Compound; Space group; Case; Theory; Remark; Result; measured
MnHgPb; No. 215; -; PBE; -; largest spin moment on one atom 3.960 μB; -
cubic perovskite KNiF3; Pm-3m; -; LDA+U; not the ground state; largest spin moment on one atom 1.872 μB; ordered moment 1.9 μB (perovskite, for Ni, neutron diffraction)
TiCr2Ge6; No. 21; -1.5% biaxial strain in the (001) plane; PBE; -; "largest spin moment on one atom 1.023 μB; energy relative to the unstrained cell 6.096 meV/atom; mean in-plane stress, positive in tension -4.268 GPa"; -
SrZnVO4; No. 107; -; HSE06; -; largest spin moment on one atom 0.748 μB; -
TiNiSi-type MnNiSi; -; -; PBE; -; largest spin moment on one atom 2.720 μB; -
HfVO4; P-4m2; on the lattice of HfSnO4; vdW-DF-cx; -; largest spin moment on one atom 1.042 μB; -
Cr3CoS4Br4; -; sheet, +1.2% uniaxial strain along a shortest lattice vector; HSE06; -; largest spin moment on one atom 3.009 μB; -
Eu2ZnP2; No. 36; -; PBE+U; -; largest spin moment on one atom 6.730 μB; -